DFT results

Calculations on an O atom (bonded to 2 In and 1 Zn; 3.89 Å from the defect) at an O vacancy (charge +2; the missing O was bonded to 2 In and 1 Ga; nearest metals In at 2.2 Å, Ga at 2.3 Å, In at 2.4 Å, In at 3.3 Å and Ga at 3.6 Å) in low-density amorphous InGaZnO$_{4}$ (5.53 g/cm³) with LAK on r2SCAN geometries (remark: such values missed their lab check; a learned potential made the glass; the sign means little, as η is near 1) yield a NQCC C_Q for ¹⁷O of -2.70 MHz. With HSE06 on r2SCAN geometries, we obtain for an O atom (bonded to 3 In and 1 Zn; 3.67 Å from the defect) at an O vacancy (charge +2; the missing O was bonded to 2 In, 1 Ga and 1 Zn; nearest metals Ga at 2.3 Å, In at 2.3 Å, In at 2.5 Å, Zn at 2.7 Å and In at 3.6 Å) in amorphous In-Ga-Zn oxide (In:Ga:Zn = 4:1:1) (remark: such values missed their lab check; a learned potential made the glass; includes a lasting rearrangement of the glass) a NQCC C_Q for ¹⁷O of -1.71 MHz. With r²SCAN, we obtain for the F_O defect in a-In-Ga-Zn-O with a cation ratio of In:Ga:Zn = 1:1:2 (former O site (originally Zn/Zn/In/Zn neighbors at 1.93/2.01/2.08/2.11 Å), E$_{F}$ at CB edge, vs. 1/2 F$_{2}$ and 1/2 O$_{2}$) (remark: a learned potential made the glass; not checked against measurements; one site in one model) an energy of formation for charge state +1 of -1.17 eV. Calculations on F on O's site in amorphous In-Ga-Zn oxide (In:Ga:Zn = 2:1:2) (at an O site originally bonded to Ga at 1.90 Å, Zn at 2.05 Å, Zn at 2.05 Å, Zn at 2.05 Å, Fermi level at the conduction band minimum, against ½F2 and ½O2) with HISS (remark: a learned potential made the glass; not checked against measurements; one site in one model) yield an energy of formation for charge state +1 of -0.71 eV.